DFT results

compound	system	theory	remark	oxygen-17 quadrupolar coupling C_Q [MHz]	electric field gradient asymmetry parameter
reduced-density amorphous InGaZnO4 (ρ = 5.53 g cm⁻³)	O atom (bonded to 2 In, 1 Ga and 1 Zn; 2.66 Å from the defect) at an O vacancy (charge 0; the missing O was bonded to 1 In, 1 Ga and 2 Zn; nearest metals In at 1.9 Å, Zn at 2.0 Å, Zn at 2.2 Å, Ga at 2.3 Å and Zn at 3.6 Å)	r²SCAN	such values missed their lab check; a learned potential made the glass	3.69	0.50